First-principles data

GGA-PBEsol run on SnSi5 (space group C2/m, monoclinic) finished: bulk modulus = 81 GPa